Computed values

Within DFT (PBE), Hf2CSi (space group R-3m) (+2% biaxial strain in the (0001) plane, other dimensions held) is found to have an average nearest-neighbor distance of 2.443 angstrom, a minimum first-shell distance around Si of 2.834 angstrom and a longest Si–X distance (X = first-shell neighbor) of 2.834 angstrom. Within DFT-LDA, InAlN2 (space group P3m1) (+1.5% biaxial strain in the (0001) plane, other dimensions held) is found to have an average nearest-neighbor distance of 1.957 angstrom, a minimum first-shell distance around N of 1.867 angstrom and a longest N–X distance (X = first-shell neighbor) of 2.176 angstrom. Within DFT-LDA, CoNiSnSi (space group P4mm) (-1.5% equibiaxial strain in (001), other strain components zero) is found to have an average nearest-neighbor distance of 2.313 angstrom, a minimum first-shell distance around Sn of 2.489 angstrom and a longest Sn–X distance (X = first-shell neighbor) of 3.158 angstrom. Within DFT (PBEsol), NbV3C2N2 (space group Pmm2) (in the unit cell of NbW3C2N2) is found to have an average nearest-neighbor distance of 2.160 angstrom and an avg. NN distance at the V site (6 neighbors) of 2.177 angstrom. Within DFT (PBEsol), ZrPtSi (space group P4222) (+1% uniaxial strain along [100], other dimensions held) is found to have an average nearest-neighbor distance of 2.622 angstrom, a minimum first-shell distance around Zr of 2.652 angstrom and a longest Zr–X distance (X = first-shell neighbor) of 3.105 angstrom. Within DFT (PBEsol), PbGeTi2O6 (space group P4/mmm) (in the unit cell of PbGeHf2O6) is found to have an average nearest-neighbor distance of 2.193 angstrom and an avg. NN distance at the Ti site (6 neighbors) of 2.045 angstrom. Within DFT (PBEsol), a 2D slab of ordered ZrPCl0.5Br0.5 (biaxially strained in plane by -1%) is found to have an average nearest-neighbor distance of 2.618 angstrom, an out-of-plane distance between the outermost atoms of 7.452 angstrom, a minimum first-shell distance around Br of 2.844 angstrom and a longest Br–X distance (X = first-shell neighbor) of 2.844 angstrom. Within DFT (PBEsol), TaNb2CN2 (space group Immm) (+3% biaxial strain in the (001) plane, other dimensions held) is found to have an average nearest-neighbor distance of 2.204 angstrom, a minimum first-shell distance around Ta of 2.217 angstrom and a longest Ta–X distance (X = first-shell neighbor) of 2.265 angstrom. In2Ga2P3Sb (space group Amm2) (+3% shear strain between [001] and [010]) was studied in DFT (PBEsol), where its average nearest-neighbor distance equals 2.459 angstrom, its minimum first-shell distance around P equals 2.380 angstrom and its longest P–X distance (X = first-shell neighbor) equals 2.615 angstrom. ZrTaTe4 (space group P-3m1) (+1.5% axial strain along [11-20] at fixed cross-section) was studied in rev-vdW-DF2, where its average nearest-neighbor distance equals 2.852 angstrom, its minimum first-shell distance around Zr equals 2.883 angstrom and its longest Zr–X distance (X = first-shell neighbor) equals 2.892 angstrom. ordered Sn0.8Ge0.2S0.6Te0.4 (space group Cm) (+4.5% axial strain along [010] at fixed cross-section) was studied in DFT (PBEsol), where its average nearest-neighbor distance equals 2.812 angstrom, its minimum first-shell distance around Te equals 2.876 angstrom and its longest Te–X distance (X = first-shell neighbor) equals 3.253 angstrom. BaSb2O6 (space group P-31m) (+2.4% equibiaxial strain in (0001), other strain components zero) was studied in DFT (PBE), where its average nearest-neighbor distance equals 2.132 angstrom, its minimum first-shell distance around Ba equals 2.791 angstrom and its longest Ba–X distance (X = first-shell neighbor) equals 2.791 angstrom. Ti3SiGe4 (space group P3m1) (on the lattice of Sn3SiGe4) was studied in r2SCAN meta-GGA, where its average nearest-neighbor distance equals 2.558 angstrom and its avg. NN distance at the Ti site (4 neighbors) equals 2.605 angstrom. Within DFT (PBE), Li2TaOsO6 (space group R3) (+2.4% equibiaxial strain in (0001), other strain components zero) is found to have an average nearest-neighbor distance of 2.005 angstrom, a minimum first-shell distance around Li of 2.109 angstrom and a longest Li–X distance (X = first-shell neighbor) of 2.114 angstrom. Within DFT (PBEsol), Sr2TiGeO6 (space group I4/m) (in the unit cell of Sr2TiPbO6) is found to have an average nearest-neighbor distance of 2.164 angstrom and an avg. NN distance at the Ge site (6 neighbors) of 1.997 angstrom. CoAg (space group R-3m) (+2.25% axial strain along [0001] at fixed cross-section) was studied in DFT (PBEsol), where its average nearest-neighbor distance equals 2.670 angstrom, its minimum first-shell distance around Ag equals 2.670 angstrom and its longest Ag–X distance (X = first-shell neighbor) equals 2.744 angstrom. Within DFT (PBEsol), hexagonal ZnSe (+1.5% equibiaxial strain in (0001), other strain components zero) is found to have an average nearest-neighbor distance of 2.463 angstrom, a minimum first-shell distance around Zn of 2.463 angstrom and a longest Zn–X distance (X = first-shell neighbor) of 2.468 angstrom. Within DFT (PBE), ZrMn (space group Cmmm) (in the unit cell of NbMn) is found to have an average nearest-neighbor distance of 2.583 angstrom and an avg. NN distance at the Zr site (14 neighbors) of 2.850 angstrom. Within DFT (PBEsol), MnFe3 (space group P2/m) (+3.38% shear strain between [001] and [010]) is found to have an average nearest-neighbor distance of 2.376 angstrom, a minimum first-shell distance around Mn of 2.376 angstrom and a longest Mn–X distance (X = first-shell neighbor) of 2.446 angstrom. ordered W0.8Mo0.2N (space group Amm2) (+2% axial strain along [010] at fixed cross-section) was studied in DFT (PBE), where its average nearest-neighbor distance equals 2.199 angstrom, its minimum first-shell distance around Mo equals 2.221 angstrom and its longest Mo–X distance (X = first-shell neighbor) equals 2.245 angstrom. Within DFT (PBEsol), ordered Sn0.5Ge0.5 (space group P-6m2) (+3% equibiaxial strain in (11-20), other strain components zero) is found to have an average nearest-neighbor distance of 2.608 angstrom, a minimum first-shell distance around Sn of 2.686 angstrom and a longest Sn–X distance (X = first-shell neighbor) of 2.917 angstrom. AuLuSSe (space group R3m) (in the unit cell of AuInSSe) was studied in DFT (PBE), where its average nearest-neighbor distance equals 2.663 angstrom and its avg. NN distance at the Lu site (6 neighbors) equals 2.752 angstrom. HfRu2IrO8 (space group C2/m) (+2.4% uniaxial strain along [100], other dimensions held) was studied in DFT (PBE), where its average nearest-neighbor distance equals 2.006 angstrom, its minimum first-shell distance around Ir equals 2.031 angstrom and its longest Ir–X distance (X = first-shell neighbor) equals 2.053 angstrom. ZnO (space group R-3m) (in the unit cell of NiO) was studied in DFT (PBE), where its average nearest-neighbor distance equals 2.096 angstrom and its avg. NN distance at the Zn site (6 neighbors) equals 2.096 angstrom. Within DFT (PBEsol), Ti2TaRu3 (space group Cmmm) ([001], [100] shear strain component = +0.75%) is found to have an average nearest-neighbor distance of 2.650 angstrom, a minimum first-shell distance around Ru of 2.635 angstrom and a longest Ru–X distance (X = first-shell neighbor) of 2.688 angstrom. Within DFT (PBE), Ca2NH (space group P-3m1) (in the unit cell of Ca2NF) is found to have an average nearest-neighbor distance of 2.457 angstrom and an avg. NN distance at the H site (6 neighbors) of 2.688 angstrom. Within r2SCAN meta-GGA, MgSO4 (space group Cmcm) (-2.25% axial strain along [010] at fixed cross-section) is found to have an average nearest-neighbor distance of 1.554 angstrom, a minimum first-shell distance around Mg of 1.987 angstrom and a longest Mg–X distance (X = first-shell neighbor) of 2.125 angstrom. Within DFT (PBEsol), LuAuGe (space group P63mc) (on the lattice of ScAuGe) is found to have an average nearest-neighbor distance of 2.656 angstrom and an avg. NN distance at the Lu site (14 neighbors) of 3.074 angstrom. CrVS4 (space group P-6m2) (+4.5% shear strain between [11-20] and [0001]) was studied in PBE+D3(BJ), where its average nearest-neighbor distance equals 2.307 angstrom, its minimum first-shell distance around Cr equals 2.291 angstrom and its longest Cr–X distance (X = first-shell neighbor) equals 2.295 angstrom. A 2D slab of VSSe was studied in r2SCAN meta-GGA, where its average nearest-neighbor distance equals 2.403 angstrom, its out-of-plane distance between the outermost atoms equals 3.185 angstrom, its lattice constant a equals 3.264 angstrom, its unit cell dimension b equals 5.654 angstrom and its avg. NN distance at the V site (6 neighbors) equals 2.429 angstrom. murashkoite (FeP) ([100], [001] shear strain component = +3%) was studied in DFT (PBEsol), where its average nearest-neighbor distance equals 2.203 angstrom, its minimum first-shell distance around P equals 2.179 angstrom and its longest P–X distance (X = first-shell neighbor) equals 2.587 angstrom. Within DFT (PBEsol), Cu2NiSn (space group Amm2) (+2% biaxial strain in the (001) plane, other dimensions held) is found to have an average nearest-neighbor distance of 2.582 angstrom, a minimum first-shell distance around Cu of 2.522 angstrom and a longest Cu–X distance (X = first-shell neighbor) of 3.008 angstrom.